DFT results

crystal & symmetry & system & method & remark & result \\
\hline
CaZnF$_{4}$ & I4$_{1}$/a, No. 88 & native F interstitial (F$_{\mathrm{i}}$) & r²SCAN with HSE06 band edges & further charges may be stable & ε(0/-) − E$_{v}$ 2.88 eV; E$_{c}$ − ε(0/-) 4.87 eV \\
wurtzite GaN & P63mc & Al on Ga's site next to P on N's site & r²SCAN & - & lowest energy found at a separation of 3.23 Å relative to the nearest-neighbor pair (charge state 0) -0.22 eV; lowest energy found at a separation of 3.73 Å relative to the nearest-neighbor pair (charge state 0) -0.25 eV; lowest energy found at a separation of 3.74 Å relative to the nearest-neighbor pair (charge state 0) -0.26 eV; lowest energy found at a separation of 4.54 Å relative to the nearest-neighbor pair (charge state 0) -0.29 eV \\